DD-r²SCANH run on CSi₄ (C2) finished: theoretical widest gap near the Fermi level = 1.112 eV, theoretical gap between filled and empty levels = 1.112 eV; vs experimental value: Si0.8C0.2 (alloy, amorphous): band gap 2.0 eV (film, plasma-deposited from SiH4 and C2H4)
PET-MAD-S 1.6 (machine-learned potential) run on intermetallic Ba₅AuAg₄ (P4/mmm) (remark: without LO-TO splitting) finished: highest zone-center phonon = 101 cm⁻¹
DFT-r2SCAN run on intermetallic Cu₂RhTi₂Al (I4/mmm) finished: formation energy = -0.46 eV per atom
r²SCAN+rVV10 run on CuCr2O4 (Fd-3m), Ni substituting for Cr, 12.5% Ni (remark: doubtful) finished: density of states within about 0.4 eV of the Fermi level = 0.439 states/eV per atom, spin polarisation near the Fermi level = 99.66 %, net spin moment of the cell = 18 μB, largest spin moment on one atom = 2.425 μB
DFT-HSE06 run on intermetallic WPt₆Cu (P4/mmm) finished: density of states within about 0.4 eV of the Fermi level = 0.442 states/eV per atom
DFT (LDA) run on CuInS₂ (copper indium sulfide) (R3m), (112̄0) surface plane, thickness t = 7.8 Å finished: theoretical smallest direct gap = 0.294 eV; vs experimental value: bulk CuInS2 (I-42d): band gap 1.53 eV (bulk)
DFT-HSE06 run on BaOsF₆ (barium osmium fluoride) (R3̄m), Pb substituting for Ba (PbBa), on 1 of 4 sublattice sites (remark: doubtful: it includes the strain energy of another functional's geometry) finished: substitution energy = 5.59 eV
DFT-r2SCAN run on gahnite (Al₂O₄Zn), Be substituting for Al (BeAl), on 1 of 8 sublattice sites finished: lattice constant a = 8.041 Å, mean distance from the doped site to its 6 nearest neighbours = 1.892 Å, change in volume per atom = -1.474 %